formula	case	theory	remark	result
amorphous Ga-Zn oxide (Ga:Zn = 1:2)	Zn atom (bonded to 5 O; 3.89 Å from the defect) at an O vacancy holding one H (charge +1; as H on metal; the missing O was bonded to 3 Ga; nearest metals Ga at 1.8 Å, Ga at 1.9 Å, Ga at 2.5 Å, Zn at 3.4 Å and Zn at 3.6 Å)	HSE06 on r2SCAN geometries	such values missed their lab check; a learned potential made the glass; includes a lasting rearrangement of the glass	electric quadrupole interaction constant C_Q(⁶⁷Zn) 27.5 MHz
low-density amorphous structure of InGaZnO₄ at 4.75 grams per cubic centimetre	Zn atom (bonded to 4 O; 3.14 Å from the defect) at an O vacancy (charge 0; the missing O was bonded to 2 In and 1 Ga; nearest metals Ga at 1.4 Å, In at 2.0 Å, In at 2.0 Å, Ga at 3.1 Å and Zn at 3.1 Å)	r2SCAN meta-GGA	such values missed their lab check; a learned potential made the glass	electric quadrupole interaction constant C_Q(⁶⁷Zn) 26.4 MHz; EFG tensor asymmetry 0.47
amorphous In-Zn oxide (In:Zn = 1:3)	Zn atom (neighbours O at 1.94, 1.96 and 1.97 Å; H at 1.69 Å; nearest metal Zn at 2.66 Å; 1.69 Å from the defect) at an O vacancy holding two H (charge 0; as two H on metals; the missing O was bonded to 1 In and 3 Zn; nearest metals In at 2.0 Å, Zn at 2.1 Å, Zn at 2.1 Å, Zn at 2.3 Å and In at 3.3 Å)	r2SCAN meta-GGA	such values missed their lab check; a learned potential made the glass	electric quadrupole interaction constant C_Q(⁶⁷Zn) -12.8 MHz; EFG tensor asymmetry 0.75
amorphous In-Zn oxide (In:Zn = 1:2)	Zn atom (bonded to 5 O; to 4 O without the defect; 3.15 Å from the defect) at an O vacancy (charge +2; the missing O was bonded to 1 In and 3 Zn; nearest metals Zn at 2.0 Å, Zn at 2.1 Å, Zn at 2.5 Å, In at 2.8 Å and In at 2.9 Å)	HSE06 on r2SCAN geometries	such values missed their lab check; a learned potential made the glass; includes a lasting rearrangement of the glass	electric quadrupole interaction constant C_Q(⁶⁷Zn) 14.9 MHz